First-principles data

We ran transition-state theory on rev-vdW-DF2//r2SCAN+rVV10 on the reaction [C6H4N3]* + RuO4 → [C6H4N3]O2RuO2* at a full inhibitor layer of benzotriazole (bound by benzotriazole + OH* → C6H4N3* + H2O; 2.1 per nm²) on a-SiO$_2$ with an OH site density of 4.1 sites/nm² (1.45 nm² cell, gas at 10 Pa) (remark: not checked against measurements; one patch of a glass that a learned potential made; the slab has a lower form; with estimated vibrations) and found that its k$_B$ T² d ln k/dT for the reaction from the adsorbed state at 250 °C is 0.62 eV, its base-10 logarithm of the unimolecular rate constant from the adsorbed state in s⁻¹ at 250 °C is 6.1, its log10(k_−1/s⁻¹) for the reverse step at 250 °C is 4.8 and its log10 of the site-normalized forward reaction rate in s⁻¹ at 250 °C, treating the reaction as irreversible is -1.3.